Crystal & Symmetry & Case & Functional & Remark & Result \\
\hline
Pd₅ScAs & P4/mmm, No. 123 & - & DFT-PBEsol & - & minimum optical phonon frequency ω_min at the Γ point (imaginary modes negative) 101.7 cm-1 \\
Al₃Ag₃Co₂ & P4/mmm, No. 123 & - & PET-OMat-S (machine-learned potential) & - & minimum optical phonon frequency ω_min at the Γ point (imaginary modes negative) 67.99 cm-1 \\
RhTa & Pmma, No. 51 & - & PET-OMat-S (machine-learned potential) & - & minimum optical phonon frequency ω_min at the Γ point (imaginary modes negative) 49.43 cm-1 \\
WLuN₃ & R3c, No. 161 & - & PET-OMat-S (machine-learned potential) & - & minimum optical phonon frequency ω_min at the Γ point (imaginary modes negative) 112.0 cm-1 \\
beta-InSe & - & ε_biax = -1% in the (0001) plane & SevenNet-l3i5+D3(BJ) (machine-learned potential) & - & minimum optical phonon frequency ω_min at the Γ point (imaginary modes negative) 16.63 cm-1 \\
PtIrFe₆Ti₈ & I4/mmm, No. 139 & - & PET-OMat-S (machine-learned potential) & - & minimum optical phonon frequency ω_min at the Γ point (imaginary modes negative) 60.18 cm-1 \\
Al₂IrMn₂B₂ & Cmmm, No. 65 & - & SevenNet-0 (machine-learned potential) & doubtful: it relaxed to a cell whose proportions differ from the given one's by over 8% & minimum optical phonon frequency ω_min at the Γ point (imaginary modes negative) -46.98 cm-1 \\
Pb₃MgS₃Se & R3m, No. 160 & - & DFT-PBEsol & - & minimum optical phonon frequency ω_min at the Γ point (imaginary modes negative) 41.07 cm-1; photon energy at which the absorption coefficient reaches 10 μm⁻¹ 1.915 eV; R at 589 nm 47.65 %; index of refraction at 589 nm 5.286; extinction coefficient at 589 nm 0.938; index of refraction at 193 nm 1.324 \\
AlCr₄Mo & F4̄3m, No. 216 & - & PET-OMat-S (machine-learned potential) & - & minimum optical phonon frequency ω_min at the Γ point (imaginary modes negative) 195.2 cm-1 \\
ZnCaBaP₂ & Cmc2₁, No. 36 & - & PET-OMat-S (machine-learned potential) & - & minimum optical phonon frequency ω_min at the Γ point (imaginary modes negative) 67.17 cm-1 \\
Zn₃Au₄La & P4/mmm, No. 123 & - & DFT-HSE06 & - & minimum optical phonon frequency ω_min at the Γ point (imaginary modes negative) -31.21 cm-1 \\
WCaSe₄ & I4₁/a, No. 88 & - & PET-MAD-S 1.6 (machine-learned potential) & - & minimum optical phonon frequency ω_min at the Γ point (imaginary modes negative) 41.00 cm-1 \\
Y₂La₄Ge₃Se₃ & Cm, No. 8 & - & PET-OMAD-S (machine-learned potential) & - & minimum optical phonon frequency ω_min at the Γ point (imaginary modes negative) 67.89 cm-1 \\
VTi₂HfO₈ & C222, No. 21 & - & PET-OMat-S (machine-learned potential) & - & minimum optical phonon frequency ω_min at the Γ point (imaginary modes negative) -266.9 cm-1 \\
Lu2CN2O2 & P63/mmc & - & DFT-PBEsol & - & minimum optical phonon frequency ω_min at the Γ point (imaginary modes negative) 16.26 cm-1; average high-frequency dielectric constant 4.248; isotropically averaged refractive index n(λ → ∞) 2.061; birefringence n_∥ − n_⊥ relative to the optic axis 0.336 \\
FeAu9Zn2 & P4/mmm & - & PET-OMat-S (machine-learned potential) & - & minimum optical phonon frequency ω_min at the Γ point (imaginary modes negative) 32.12 cm-1 \\
Sc₂B₃N₅ & I4̄m2, No. 119 & - & DFT-PBEsol & - & minimum optical phonon frequency ω_min at the Γ point (imaginary modes negative) -153.9 cm-1 \\
Gd2Ni8AlGe & Immm & - & PET-OMat-S (machine-learned potential) & - & minimum optical phonon frequency ω_min at the Γ point (imaginary modes negative) 60.43 cm-1 \\
Sc6Co2Ru3 & Immm & - & DFT-PBEsol & - & minimum optical phonon frequency ω_min at the Γ point (imaginary modes negative) 91.83 cm-1 \\
Sn₂CuNiPd₄ & Pmmm, No. 47 & - & MACE-MPA-0 (machine-learned potential) & - & minimum optical phonon frequency ω_min at the Γ point (imaginary modes negative) 75.62 cm-1 \\
Ba2Y2O5 & P21/c & - & SevenNet-l3i5 (machine-learned potential) & - & minimum optical phonon frequency ω_min at the Γ point (imaginary modes negative) -52.75 cm-1 \\
MgSn3O4 & I4mm & - & SevenNet-0+D3(BJ) (machine-learned potential) & - & minimum optical phonon frequency ω_min at the Γ point (imaginary modes negative) 15.07 cm-1 \\
Mg2Fe3In & R-3m & - & PET-OMat-S (machine-learned potential) & - & minimum optical phonon frequency ω_min at the Γ point (imaginary modes negative) 94.92 cm-1 \\
AlCd₂CuTe₄ & I4̄2m, No. 121 & - & DFT-r2SCAN & - & minimum optical phonon frequency ω_min at the Γ point (imaginary modes negative) 46.22 cm-1 \\